Calculated properties

Formula & System & Theory & Remark & Isotropic ²⁷Al hyperfine coupling a [MHz] & Axial ²⁷Al hyperfine coupling b (A∥ = a + 2b) [MHz] \\
\hline
AlN & Y-on-Al substitution adjacent to a Ti-on-Al substitution, charge -1, spin 1, about Cs symmetry, nucleus: Al with 4 N at 1.89 to 1.92 Å, 2.85 Å from the atom with the most spin & DD-PBE0 on HSE06 geometries & the isotropic part lacks core polarization & 2.59 & 0.54 \\